Simulation summary

r²SCAN gives orthorhombic NdYSc$_{2}$O$_{6}$ (Ibca, no. 73) a density of 4.99 g/cm³ and an energy above competing phases of 98 meV/atom.
r²SCAN+rVV10 predicts that LaBiSbO6 (P21/c) has a density of 7.51 g/cm³, an energy above competing phases of 14 meV/atom and a cohesive energy of 5.10 eV/atom.
r²SCAN predicts that trigonal Ir$_{4}$Si$_{3}$ (P-3m1, no. 164) has a density of 13.72 g/cm³, an energy above competing phases of 100 meV/atom, a cohesive energy of 6.67 eV/atom and a states at Fermi level of 0.31 per eV per atom.
r²SCAN predicts that orthorhombic HfV$_{2}$Co (Pmn2$_{1}$, no. 31) has a density of 9.68 g/cm³, a cohesive energy of 5.26 eV/atom and a states at Fermi level of 0.758 per eV per atom.